First-principles data

| Compound | Symmetry | Case | Theory | Remark | Result |
|---|---|---|---|---|---|
| non-crystalline In–Ga–Zn oxide with [In]:[Ga]:[Zn] = 2:2:1 | - | Ga atom (bonded to 5 O at 1.82 to 2.23 Å), pristine structure from quench run 7 | r²SCAN with semicore states | such values missed their lab check; a learned potential made the glass | C_Q (e²qQ/h) of ⁷¹Ga -30.9 MHz |
| amorphous Ga-Zn mixed oxide with a molar Ga-to-Zn ratio of 1:1 | - | Zn atom (bonded to 4 O; 2.49 Å from the defect) at an O vacancy holding one H (charge +1; as H on metal; the missing O was bonded to 2 Ga and 1 Zn; nearest metals Zn at 1.9 Å, Ga at 2.1 Å, Ga at 2.2 Å, Ga at 3.2 Å and Zn at 3.2 Å) | r2SCAN | such values missed their lab check; a learned potential made the glass | C_Q(⁶⁷Zn) 22.1 MHz; asymmetry parameter η of the electric field gradient tensor 0.62 |
| clean (0001) facet of Ru | - | reaction HfCp(OMe)3 → C8H13HfO3* + H* (by C-H scission; HfCp(OMe)3 = (cyclopentadienyl)trimethoxohafnium) at a full inhibitor layer of aniline (bound by aniline → C6H6N* + ½ H2; 1.9 per nm²), 1.57 nm² periodic slab model | r²SCAN+rVV10 | - | reacting C···H separation at the transition state 1.43 Å; reacting H···Ru separation at the transition state 1.68 Å; reacting C···Ru separation at the transition state 2.10 Å |
| amorphous In-Ga-Zn oxide (In:Ga:Zn = 1:1:2) | - | Zn atom (bonded to 4 O; 2.52 Å from the defect) at interstitial H (charge +1; as a hydroxyl; nearest metals Zn at 2.2 Å, Zn at 2.5 Å, Zn at 2.5 Å, In at 2.7 Å and Zn at 3.1 Å) | r2SCAN | not checked against measurements; a learned potential made the glass; without the cell's charged background, about 0.2 eV higher per unit of positive charge; with the core hole its sign may differ | Zn 1s BE shift (initial state only) vs. mean Zn BE of the defect-free film -0.49 eV; initial-state ΔBE(Zn 1s) vs. the same atom without the defect 0.11 eV |
| clean (111) facet of Cu | - | reaction HfCp(NMe2)3 → Hf(C5H5)(NMe2)2* + NMe2* (HfCp(NMe2)3 = (cyclopentadienyl)tris(dimethylamido)hafnium) at a full inhibitor layer of methanethiol (bound by MeSH → CH3S* + ½ H2; 6.1 per nm²), less one molecule per cell,, 1.48 nm² periodic slab model | r²SCAN+rVV10 | an unconfirmed saddle; the inhibitors move aside, over an unknown barrier | reacting Hf···N separation at the transition state 4.17 Å; reacting Hf···Cu separation at the transition state 4.42 Å; reacting N···Cu separation at the transition state 2.54 Å |
| bixbyite In2O3 | Ia-3 | Pt on In's site, charge +1, on the In site with 6 O at 2.18 Å, atom: O with 1 Pt at 2.04 Å and 3 In at 2.20 to 2.26 Å, 2.0 Å from the defect | r²SCAN ΔSCF | such values missed their lab check | ΔEB(O 1s) relative to the perfect crystal 0.76 eV; initial-state O 1s binding-energy shift with respect to the pristine crystal 0.97 eV; core-hole screening component of the oxygen 1s XPS chemical shift vs. the defect-free crystal -0.21 eV |
| gas-phase dissociative ionization e⁻ + InMe3(NHMe2) → InMe2(NHMe2) + CH3⁺ + 2 e⁻ | - | - | PBE0-D3(BJ)//ωB97X-D3(BJ) | not checked against measurements | thermochemical threshold at 0 K 12.73 eV |
| the reaction Zn(C2H5)2* → Zn(C2H5)* + C2H5* on Rh(111) precovered with 6.0 Cl per nm² | - | 1.01 nm² cell | optB88-vdW//rev-vdW-DF2 | the same calculation in rev-vdW-DF2 missed its lab check on clean surfaces' barriers; any barrier to entering the layer is left out | transition-state energy referenced to the vapor-phase reactant -0.85 eV |
| gaseous Ni(vtms)(CO)3 | - | vtms: vinyltrimethylsilane | PBE0-D3(BJ) | - | minimum Ni-C distance from the central atom to a ligand 1.781 Å; longest center-to-ligand Ni-C distance 2.147 Å; IAO atomic charge at the Ni centre 0.70 e; Q_Bader of the central Ni 0.48 e |
| GeHfMo | Pnma | b is the shortest and c the longest lattice vector | r2SCAN | - | a 6.976 Å; unit cell dimension b 3.533 Å; c lattice constant 8.313 Å |
| Si–N bond cleavage by H2O, aided by H2PO4⁻(aq), in the Si(NH2)2F-NHSiH3 cluster model of silicon nitride | - | associative pathway, 3 additional explicit waters, etchant concentration 1 mol/L | ωB97M-V/SMD//B3LYP-D4 | this method missed its lab check | E_elec(RC) rel. to isolated reactants -44.0 kJ/mol; ΔE‡_el (separated reactants → TS1, Si-O bond formation) -28.7 kJ/mol; electronic energy of the first intermediate (adduct) relative to the separated reactants -47.4 kJ/mol; electronic energy ΔE of the second TS (transfer of H) measured from the separated reactants -42.2 kJ/mol; relative electronic energy of the second intermediate (adduct, separated reactants set to zero) -61.2 kJ/mol; electronic energy of the hydrogen-transfer transition state (TS3) referenced to the infinitely separated reactants -59.9 kJ/mol |
| unsupported 6-cation-layer HfO2 (-111) slab cleaved from the monoclinic P21/c phase | - | bare slab, 2 Nd_Hf + 1 V_O per 44 Å² cell, Nd in the 2nd cation layer | one-shot HSE06 on r²SCAN+rVV10 orbitals and geometries | not checked against measurements | solution energy (taking up hexagonal Nd2O3 and giving off monoclinic HfO2) 0.515 eV per Nd |
| uncovered (111) face of aluminum | - | Cl atom (in Cl4Mo; bonded to Mo; one of 2 alike) of the adsorbed product of the step MoCl5 → MoCl4* + Cl*, surface concentration Γ = 0.91 nm⁻² | r²SCAN ΔSCF on r²SCAN+rVV10 geometries | its lab check passed, but had no case like this; the product may have lower forms | binding energy Eb of the chlorine 2p3/2 level with respect to the Fermi energy after calibration to one experimental line 198.04 eV |
| methylated amorphous SiO2 (a model of SiOCH), with 2.8 Si-CH3 and 1.4 OH per nm² | - | 1,3-dimethylimidazol-2-ylidene adsorbed, 1.45 nm² cell | r²SCAN+rVV10 | one patch of a glass that a learned potential made; the slab may have a lower form | dipole moment change per cell upon adsorption (positive end outward = positive) 0.36 e Å; ZPE correction to the adsorption energy 0.06 eV; harmonic entropy change of adsorption, ΔS_ads(250 °C, 1 bar) -174 J/(mol K) |
| SiH4 adsorbed on the clean m-HfO2(-111) surface | - | coverage 0.76 per nm², reacted: split into SiH3 (on O) and H (on Hf), 1 Si-H bond opened | HSE06-D3//r²SCAN+rVV10 | not checked against measurements; other products may be lower | energy of reactive adsorption from the gas phase, negative for exothermic adsorption -1.05 eV |
| amorphous Ga2O3 | - | O atom (bonded to 2 Ga; 3.69 Å from the defect) at interstitial H (charge -1; as a hydroxyl; nearest metals Ga at 2.4 Å, Ga at 2.5 Å, Ga at 2.5 Å, Ga at 2.6 Å and Ga at 2.7 Å) | r2SCAN | such values missed their lab check; a learned potential made the glass; metals trap two of the electrons, and in HSE06 such forms are almost never as stable as charge +1; includes a lasting rearrangement of the glass | ¹⁷O QCC (C_Q) 4.78 MHz; asymmetry parameter η of the electric field gradient tensor 0.70 |
| a-Al2O3 (7.2 OH/nm²) | - | WF6 adsorbed on a full inhibitor layer of acetic acid (bound by AcOH + OH* → C2H3O2* + H2O; 5.4 per nm²), less one molecule per cell,, 1.11 nm² periodic slab model | HSE06-D3(BJ)//r²SCAN+rVV10 | not checked against measurements; one patch of a glass that a learned potential made; the reference layer relaxed to a lower form; the slab has a lower form | non-dissociative adsorption energy (negative if bound) -0.58 eV |
| amorphous InGaZnO4 of low density (4.75 g/cm³) | - | Ga atom (bonded to 4 O; 3.19 Å from the defect) at an O vacancy holding two H (charge 0; as two H on metals; the missing O was bonded to 2 In and 1 Ga; nearest metals Ga at 1.7 Å, In at 2.0 Å, In at 2.4 Å, Ga at 3.3 Å and Zn at 3.8 Å) | HSE06 on r²SCAN geometries | such values missed their lab check; a learned potential made the glass | C_Q (e²qQ/h) of ⁷¹Ga 11.8 MHz |
| H_i in a-In-Ga-Zn-O (In:Ga:Zn = 4:1:1) | - | simulation cell of 174 atoms, sample ID 6, Fermi level at the conduction band bottom, energies vs. ½H2 | HISS | a learned potential made the glass; not checked against measurements | min. E_f over sites (charge state +1) -1.74 eV; formation energy of the charge -1 defect at its most stable site, with only hydrides counted in the -1 state 0.36 eV |
| diamond cubic silicon | Fd-3m | Sc_i center, charge +2, spin 1/2, about C3v symmetry, nucleus: Sc with 10 Si at 2.49 to 2.83 Å, part of the defect and with the most spin | HSE06 | transition-metal guests' couplings missed their lab check; the orbital term is left out, and may be large | a_iso(⁴⁵Sc) -21.9 MHz; (A∥ − a_iso)/2 for the ⁴⁵Sc nucleus 13.4 MHz |
| Si–H bond cleavage in the silicon cluster model Si(SiH3)2(OH)-H by HF2⁻ in aqueous solution | - | associative pathway, 3 additional explicit waters, etchant concentration 1 mol/L | r²SCAN-D4/SMD//B3LYP-D4 | this method missed its lab check | Gibbs free energy of the reactant complex relative to the separated reactants at 25 °C 11.5 kJ/mol; Gibbs free energy of the first transition state (Si-F bond formation) relative to the separated reactants at 25 °C 47.4 kJ/mol; ΔG of the adduct intermediate with respect to the separate reactants at 25 °C 35.2 kJ/mol; relative Gibbs energy of TS2 (Si-H cleavage and H transfer, 25 °C, separated reactants = 0) 38.5 kJ/mol; Gibbs free energy change from the separated reactants to the product complex at 25 °C -64.8 kJ/mol |
| H_i in a-In-Ga-Zn-O (In:Ga:Zn = 1:1:4) | - | averaged over sites | HISS | a learned potential made the glass; leaves out levels buried in the valence band, so may be too shallow | occupied Kohn-Sham level of H relative to the CBM, charge state -1 -2.78 eV |
| SiH3SiHSiH3* → SiH3SiH* + SiH3* step on ruthenium/silicon-terminated CsCl-type RuSi(110) | - | - | harmonic transition-state theory on rev-vdW-DF2 | this method missed its lab check on barriers; a bond is so stretched that an adsorbate may be little more than its pieces; the surface itself rearranges; only an estimate, as no saddle converged | log10 of the rate constant of the forward reaction in s⁻¹ at 200 °C 5.7; log10 of the rate constant of the forward reaction in s⁻¹ at 300 °C 6.9; log10 of the rate constant of the forward reaction in s⁻¹ at 400 °C 7.7; log10 of the reverse reaction rate per site in s⁻¹ at unit coverages and 300 °C 6.2 |
| (La, Al) co-substituted perovskite SrTiO3 (1 La on Sr sites and 1 Al on Ti sites per 4 formula units) | - | lowest arrangement found, (111) film clamped to the lattice of SrRuO3, space group P1, pseudocubic axes a ≤ b ≤ c | LDA | not checked against measurements; functionals disagree on how polar it is; for one orientation of the dopants; the cell is polar, so this may be a frozen ferroelectric's response; omits the quantum motion that keeps real SrTiO3 non-polar; includes local shifts around the defects | polarization estimated from nominal ionic charges 2.2 μC/cm2 |